Crystal & Space group & Method & Polycrystalline P-wave velocity [km s⁻¹] & Transverse acoustic velocity v_T in polycrystalline form [km s⁻¹] & Debye temperature (elastic) [K] \\
\hline
B8As3P5 & Cm & PET-MAD-S 1.6 (machine-learned potential) & 9.435 & 6.064 & 856.4 \\
Ta3TiCu3 & P-6m2 & GGA-PBEsol & 4.896 & 2.598 & 352.5 \\
NaLi3NpO5 & Cm & GGA-PBEsol & 4.526 & 2.607 & 392.0 \\
MnFe5Ni6 & C2/m, #12 & GGA-PBEsol & 6.114 & 3.410 & 511.7 \\